First-principles data

Ba3Rh2BiO9 in P-3m1, V_O^0 defect (next to 1 Rh), supercell of 30 atoms by LDA => net spin moment of the cell 3.998 μB, largest spin moment on one atom 0.749 μB
K2BaMnV2O8 in P-3m1, v_V^0 defect, supercell of 28 atoms by r2SCAN => net spin moment of the cell 5 μB